Simulation summary

With HSE06+D3(BJ)//r2SCAN+rVV10, we obtain for Cu_6/Si(100)-(2×1) with each dimer capped by one OH and one H, all OH groups lying along one side of the row (lowest-energy isomer identified, without surface reaction) (remark: the same calculation in r2SCAN+rVV10 missed its lab check; an atom lies within the surface; rests on an intact structure that is metastable against reacting with the surface) an energy released per atom on forming the adsorbed cluster from free gas-phase atoms (positive if exothermic) of 2.46 eV and a splitting energy into 4-atom + 2-atom adsorbed clusters of 1.03 eV.
Calculations on a 4-atom Ni cluster on monolayer MoS2 (lowest form found, unreacted with the surface) with rev-vdW-DF2 (remark: the same calculation in r2SCAN+rVV10 missed its lab check; the program warned about an electronic state) yield an energy released per atom on forming the adsorbed cluster from free gas-phase atoms (positive if exothermic) of 3.52 eV.
With DFT (PBEsol), we obtain for a 5-atom Pt cluster on single-layer hexagonal BN (lowest-energy isomer identified, without surface reaction) (remark: the same calculation in r2SCAN+rVV10 missed its lab check; the program warned about an electronic state) an energy released per atom on forming the adsorbed cluster from free gas-phase atoms (positive if exothermic) of 3.89 eV.
Calculations on a 3-atom cluster of tin on an α-cristobalite SiO2(101) slab terminated with 4.9 single silanols nm⁻² (lowest-energy isomer identified, without surface reaction) with rev-vdW-DF2 (remark: the same calculation in r2SCAN+rVV10 missed its lab check; the program warned about an electronic state; the flat form isn't level) yield an energy released per atom on forming the adsorbed cluster from free gas-phase atoms (positive if exothermic) of 2.07 eV.
With DFT (PBEsol), we obtain for the Pt_n cluster (n = 3) adsorbed on a 1T-phase HfS2 monolayer (lowest-energy isomer located, incl. any surface reaction) (remark: the same calculation in r2SCAN+rVV10 missed its lab check; it reacts with the surface, and a lower structure may well be missing; the program warned about an electronic state) an energy released per atom on forming the adsorbed cluster from free gas-phase atoms (positive if exothermic) of 5.53 eV.
With rev-vdW-DF2, we obtain for Nb5 cluster adsorbed on monolayer WSe2 (lowest-energy isomer identified, without surface reaction) (remark: the same calculation in r2SCAN+rVV10 missed its lab check; the program warned about an electronic state) an energy released per atom on forming the adsorbed cluster from free gas-phase atoms (positive if exothermic) of 4.77 eV.
With rev-vdW-DF2, we obtain for a 5-atom Sn cluster on bare MgO(100) (lowest form found, unreacted with the surface) (remark: the same calculation in r2SCAN+rVV10 missed its lab check; the program warned about an electronic state) an energy released per atom on forming the adsorbed cluster from free gas-phase atoms (positive if exothermic) of 2.70 eV.
Calculations on Pt_4 cluster on the clean m-HfO2(-111) surface (lowest-energy isomer identified, without surface reaction) with HSE06+D3(BJ)//r2SCAN+rVV10 (remark: the same calculation in r2SCAN+rVV10 missed its lab check) yield an energy released per atom on forming the adsorbed cluster from free gas-phase atoms (positive if exothermic) of 4.01 eV and a splitting energy into 2-atom + 2-atom adsorbed clusters of 2.19 eV.
With rev-vdW-DF2, we obtain for Ni_3 cluster on the clean GaN(10-10) surface (lowest-energy isomer identified, without surface reaction) (remark: the same calculation in r2SCAN+rVV10 missed its lab check; the program warned about an electronic state) an energy released per atom on forming the adsorbed cluster from free gas-phase atoms (positive if exothermic) of 3.63 eV.
With RPBE, we obtain for an adsorbed antimony cluster of 5 atoms on the clean Ti-terminated TiN(111) surface (lowest-energy isomer identified, without surface reaction) (remark: the same calculation in r2SCAN+rVV10 missed its lab check; a larger cell may hold a lower, longer shape; the slab's magnetism may be an artefact) an energy released per atom on forming the adsorbed cluster from free gas-phase atoms (positive if exothermic) of 4.10 eV and a splitting energy into 3-atom + 2-atom adsorbed clusters of -0.40 eV.